We ran HSE06 on r2SCAN geometries on an H atom (neighbours Ga at 1.59 Å (which has 3 O), Zn at 1.78 Å (3 O); nearest O at 2.15 and 2.53 Å) at an O vacancy with one H 3.4 Å away (charge 0; as H on metal; the missing O was bonded to 1 In, 2 Ga and 1 Zn; the metals nearest to the vacant site are In at 1.8 Å, Zn at 2.0 Å, Ga at 2.5 Å, Ga at 3.2 Å and Ga at 3.3 Å) in amorphous InGaZnO_x (In/Ga/Zn molar ratio 1/2/1) (remark: not checked against measurements; a learned potential made the glass; this form is never the stable one in HSE06) and found that its isotropic ¹H HFCC is -3.3 MHz, its ¹H A-tensor principal value (smallest by absolute value) is -0.7 MHz, its intermediate-magnitude principal value of the ¹H hyperfine tensor is -4.4 MHz and its principal hyperfine parameter Aii of ¹H (largest in magnitude) is -4.9 MHz. We ran HSE06 on r2SCAN geometries on an H atom (neighbours Ga at 1.63 Å (which has 3 O), In at 2.27 Å (5 O); nearest O at 2.63 and 2.65 Å) at an O vacancy holding one H (charge 0; as H on metal; the missing O was bonded to 3 Ga; nearest metals Ga at 1.6 Å, Ga at 1.9 Å, Ga at 2.3 Å, In at 3.3 Å and In at 3.7 Å) in In-Ga-O in the amorphous phase (In:Ga at. ratio 1:2) (remark: not checked against measurements; a learned potential made the glass; it may ionize in a larger cell; this form is never the stable one in HSE06) and found that its isotropic ¹H HFCC is 161 MHz, its ¹H A-tensor principal value (smallest by absolute value) is 157 MHz, its intermediate-magnitude principal value of the ¹H hyperfine tensor is 159 MHz and its principal hyperfine parameter Aii of ¹H (largest in magnitude) is 168 MHz. We ran LAK on r2SCAN geometries on an H atom (nearest O at 0.973 and 2.36 Å; its O has Ga at 2.07 Å (which has 5 O), Zn at 2.15 Å (4 O), In at 2.32 Å (5 O)) at interstitial H (charge 0; as a hydroxyl; nearest metals Ga at 2.4 Å, Zn at 2.6 Å, In at 2.7 Å, Ga at 3.2 Å and Zn at 3.2 Å) in reduced-density amorphous InGaZnO4 (ρ = 4.75 g cm⁻³) (remark: not checked against measurements; a learned potential made the glass; it may ionize in a larger cell) and found that its isotropic ¹H HFCC is 0.2 MHz, its ¹H A-tensor principal value (smallest by absolute value) is -0.7 MHz, its intermediate-magnitude principal value of the ¹H hyperfine tensor is -1.0 MHz and its principal hyperfine parameter Aii of ¹H (largest in magnitude) is 2.3 MHz. We ran r²SCAN on an H atom (neighbours Zn at 1.63 Å (which has 3 O), Zn at 1.77 Å (4 O); nearest O at 2.71 and 2.71 Å) at an O vacancy holding one H (charge 0; as H on metal; the missing O was bonded to 2 In and 2 Zn; nearest metals Zn at 2.0 Å, In at 2.1 Å, In at 2.1 Å, Zn at 3.2 Å and Zn at 3.5 Å) in amorphous InGaZnO_x (In/Ga/Zn molar ratio 5/1/3) (remark: not checked against measurements; a learned potential made the glass; it may ionize in a larger cell; this form is never the stable one in HSE06) and found that its isotropic ¹H HFCC is 65.9 MHz, its ¹H A-tensor principal value (smallest by absolute value) is 63.7 MHz, its intermediate-magnitude principal value of the ¹H hyperfine tensor is 64.2 MHz and its principal hyperfine parameter Aii of ¹H (largest in magnitude) is 70.0 MHz.